DFT results

According to GGA-PBEsol, a (100) film of Mn2Hg5 (about 10 Å thick, with Cd for the outermost Hg) has a mean distance to the nearest neighbour of 2.809 Å, a height between the outermost atoms of 9.029 Å and a distance from a replaced site to the nearest atom of the rest of the film of 2.785 Å.
According to r²SCAN, the (010) surface of LaScNiS3 (space group P21/m) (9.3 Å film) has a mean distance to the nearest neighbour of 2.406 Å, a distance between the film's outermost nuclei of 9.371 Å and a shortest distance between two atoms of 2.180 Å.
At the HSE level, AlGa3SeTe5(010) (space group Cm) (film thickness 4.1 Å) shows a mean distance to the nearest neighbour of 2.492 Å, a distance between the film's outermost nuclei of 4.129 Å and a shortest distance between two atoms of 2.330 Å.
At the r²SCAN level, a (11-20)-oriented surface of Ni3Ag3Sn2 intermetallic (space group R-3m) (film thickness 8.7 Å) shows a mean distance to the nearest neighbour of 2.580 Å, a distance between the film's outermost nuclei of 7.208 Å and a shortest distance between two atoms of 2.464 Å.
According to GGA-PBEsol, a (110)-oriented surface of plutonium antimonide (PuSb2) (space group Cmce) (film thickness 4.3 Å) has a mean distance to the nearest neighbour of 2.958 Å, a distance between the film's outermost nuclei of 2.706 Å and a shortest distance between two atoms of 2.888 Å.
At the HSE level, a (001)-oriented surface of thallium iodide (TlI3) (space group Pnma) (film thickness 9.6 Å) shows a mean distance to the nearest neighbour of 3.047 Å, a distance between the film's outermost nuclei of 9.690 Å and a shortest distance between two atoms of 2.784 Å.
At the r²SCAN level, a (11-20)-oriented surface of gold copper gallium oxide (AuCuGa2O4) (space group P-6m2) (film thickness 4.5 Å) shows a mean distance to the nearest neighbour of 1.869 Å, a distance between the film's outermost nuclei of 3.077 Å and a shortest distance between two atoms of 1.815 Å.
According to r²SCAN, Ag2TeS(100) (space group Cmc21) (film thickness 11.1 Å) has a mean distance to the nearest neighbour of 2.496 Å, a distance between the film's outermost nuclei of 10.09 Å and a shortest distance between two atoms of 2.417 Å.
According to r²SCAN, a (010)-oriented surface of AuZn5 intermetallic (space group P21/m) (film thickness 8.0 Å) has a mean distance to the nearest neighbour of 2.551 Å, a distance between the film's outermost nuclei of 6.487 Å and a shortest distance between two atoms of 2.523 Å.
At the r²SCAN level, the (11-20) surface of PdAuCuSn2 (space group P3m1) (6.6 Å film) shows a mean distance to the nearest neighbour of 2.682 Å, a distance between the film's outermost nuclei of 4.753 Å and a shortest distance between two atoms of 2.606 Å.
According to HSE, Mg2SeTe(11-20) (space group R-3m) (film thickness 10.0 Å) has a mean distance to the nearest neighbour of 2.699 Å, a distance between the film's outermost nuclei of 8.518 Å and a shortest distance between two atoms of 2.616 Å.
According to r²SCAN, a (110)-oriented surface of titanium tungsten nitride (TiWN) (space group I41md) (film thickness 4.5 Å) has a mean distance to the nearest neighbour of 1.953 Å, a distance between the film's outermost nuclei of 3.012 Å and a shortest distance between two atoms of 1.879 Å.